Computed values

We ran r2SCAN meta-GGA on a disordered solid solution of Sr0.125Ca0.875SiO3 (P-1) and found that its average volume per atom is 13 Å³ per atom.
We ran HSE06 hybrid DFT on the (001) surface of CuMnCrO4 (Imma) (ending in Cu over 2 O, from the bulk band edges) and found that its ionization energy is 5.2 eV.
When Bi on Ba's site in Ba2BiSbO6 (C2/m) is calculated with r2SCAN with HSE06 band edges (remark: further charges may be stable), the no. of unpaired electrons for defect charge +1 is 0.00 and the no. of unpaired electrons for defect charge 0 is 1.
When a Ba-site vacancy in ScBaRbSi3O9 (P21/c) is calculated with HSE06 hybrid DFT (remark: further charges may be stable), the acceptor ionization energy (0/-1) is 0.81 eV, the transition level ε(0/-1) measured down from the CBM is 5.69 eV, the transition level ε(-1/-2) measured from the VBM is 1.18 eV and the transition level ε(-1/-2) measured down from the CBM is 5.32 eV.
When a Sb-site vacancy in tetradymite-type Sb2Te2Se (growth conditions most conducive to defect formation) is calculated with r2SCAN+rVV10 with HSE06 band edges, the charge-state +1 formation energy (EF at the VB maximum) is 1.14 eV, the charge-state 0 formation energy (EF at the VB maximum) is 0.48 eV, the charge-state -1 formation energy (EF at the VB maximum) is 0.49 eV, the charge-state -2 formation energy (EF at the VB maximum) is 0.49 eV and the charge-state -3 formation energy (EF at the VB maximum) is 0.50 eV.
When the (301) face of Pd8Ge (I4/mmm) (outermost layer Pd8Ge, subsurface Pd8Ge) is calculated with r2SCAN meta-GGA, the E_vac − EF is 5.0 eV.
When a native Al interstitial in 2H-cuprous aluminate is calculated with HSE06 hybrid DFT (remark: further charges may be stable), the transition level ε(+3/+1) measured from the VBM is 1.20 eV, the transition level ε(+3/+1) measured down from the CBM is 2.29 eV, the transition level ε(+1/0) measured from the VBM is 2.65 eV, the donor ionization energy (+1/0) is 0.84 eV, the acceptor ionization energy (0/-1) is 3.08 eV and the transition level ε(0/-1) measured down from the CBM is 0.41 eV.
We ran r2SCAN meta-GGA on the (10-10) face of K2Cs (P63/mmc) (outermost layer half a plane of K, subsurface 2 K and Cs2K) and found that its E_vac − EF is 2.2 eV.
When the (011) face of Fe4Tm3Ge4 (Immm) (outermost layer Tm, subsurface Fe) is calculated with r2SCAN meta-GGA, the surface formation energy is 1.4 J/m2.
We ran r2SCAN with HSE06 band edges on a Pm-for-Sr substitution in Sr2NO6H3 (P-62m) (in equilibrium with the host's decomposition products) (remark: further charges may be stable) and found that its E_form (EF at midgap) is 0.41 eV.
We ran r2SCAN meta-GGA on a neutral Ni-site vacancy in kappa-phase NiMo4Zr9 (Ni-rich chemical potentials) and found that its ΔEf without atomic relaxation is 1.69 eV and its ΔM_tot is 0.0 μB.
We ran r2SCAN meta-GGA on the (0001) surface of Sc5Si3 (P63/mcm) (ending in Sc3Si3 over 2 Sc and, on the other side, ending in 2 Sc over Sc3Si3) and found that its average surface energy of the two slab faces is 1.45 J/m2 and its average isotropic surface stress (positive = tensile) is 0.2 N/m.